| formula | space group | case | theory | result |
|---|---|---|---|---|
| AgPdSn | F-43m | on the lattice of AgAuSn | DFT-r2SCAN | mean distance to the nearest neighbour 2.793 Å; mean distance from the Pd site to its 8 nearest neighbours 2.793 Å |
| AgIn2AsS2 | I-4m2, No. 119 | - | MS2 | volume 25.8 Å³ per atom |
| Hf2ZrTiO8 | C2/m, No. 12 | - | DFT-PBEsol | volume 11.9 Å³ per atom |
| Ti2CuAl3 | P6_3/mmc, No. 194 | - | DFT-HSE06 | density of states within about 0.4 eV of the Fermi level 0.361 states/eV per atom; spin polarisation near the Fermi level -34.01 %; largest spin moment on one atom 0.818 μB |